DFT results

Within r2SCAN, a substitutional boron impurity at the gallium site complexed with a gallium-on-arsenic antisite (B_Ga–Ga_As) in GaAs (ground-state configuration in each charge state) is found to have a relaxation volume of the defect with charge +1, electron chemical potential at the VBM of -13.7 Å^3, a ΔV_rel (q = +1, E_F = E_C) of 4.1 Å^3, a lowest (most negative or least positive) strain derivative of the formation energy among defect orientations, (001) biaxial tension, charge state +1, Fermi level at the valence band maximum of 57 meV/%, a maximum dE_f/dε over defect orientations for biaxial tensile strain in the (001) plane, q = +1, E_F at the VBM of 78 meV/%, a dE_f/dε for uniaxial stress ∥ [110] (ε > 0 in tension, q = +1, E_F = E_VBM, min. over orientations) of -3 meV/% and a maximum strain derivative of the defect formation energy over orientations, uniaxial tension along [110], charge state +1, Fermi level at the VBM of 79 meV/%.